First-principles data

Ga4NP3 (124) [Amm2] | r2SCAN+rVV10 | surface energy 0.87 J/m²
β-indium monoselenide, temperature: 300 | HSE06+D3 | lattice thermal conductivity along the most conductive direction at 300 K from the Boltzmann transport equation with HSE06 10.00 W/mK | average lattice thermal conductivity without isotope scattering at 300 K from the Boltzmann transport equation using HSE06 7.50 W/mK | fractional four-phonon scattering rate Γ_4/Γ_tot of heat-carrying phonons at 300 K from the HSE06 Boltzmann transport equation (BTE) 15.8 % | HSE06 BTE mean free path Λ_50 at 50% thermal conductivity accumulation at 300 K 65.1 nm | κ_L along a at 300 K (HSE06, BTE) 10.00 W/mK | HSE06-BTE κ_l ∥ b at 300 K 10.00 W/mK [lab value: InSe (γ, R3m): thermal conductivity 8.5 W/(m K) (in the basal plane)]
LuRu6P4 [P-6m2] | r²SCAN | volume 13.8 Å^3/atom
In3Mg5 (110) [Cmmm] | r2SCAN+rVV10 | WF 3.85 eV
Ba4Hf3O10 [I4/mmm] | r²SCAN | volume 15.4 Å^3/atom
CdCu2S2SnTe2 [C2], temperature: 300 | HSE06 | lattice thermal conductivity along the most conductive direction at 300 K from the Boltzmann transport equation with HSE06 4.15 W/mK | average lattice thermal conductivity without isotope scattering at 300 K from the Boltzmann transport equation using HSE06 4.03 W/mK | fractional four-phonon scattering rate Γ_4/Γ_tot of heat-carrying phonons at 300 K from the HSE06 Boltzmann transport equation (BTE) 15.4 % | HSE06 BTE mean free path Λ_50 at 50% thermal conductivity accumulation at 300 K 123.8 nm | κ_L along a at 300 K (HSE06, BTE) 4.02 W/mK | HSE06-BTE κ_l ∥ b at 300 K 4.13 W/mK
8H hexagonal barium manganite (10-12) | r2SCAN+U (remark: may be polar) | surface energy 1.14 J/m²
Ag2CdSiTeSe3 [Cm] | r²SCAN | elastic shear modulus 14 GPa | modulus of elasticity in tension 39 GPa
ordered Mg0.2Cd0.8Te [I-4] | r2SCAN with independent particles and G0W0's gap, where absorption reaches 1 per μm | optical absorption edge taken at α = 1 μm⁻¹ 2.26 eV
Cl4LiNd [I4_1/a] | r2SCAN+rVV10 (remark: 4f moments left out) | magnetic moment 0.00 μB/atom
double perovskite barium holmium niobate | r2SCAN0 (remark: without LO-TO splitting) | highest-frequency Γ mode without LO–TO splitting 844 cm^-1
Fe7Ni5 [Cmmm], (041) surface | r²SCAN | surface energy 2.45 J/m²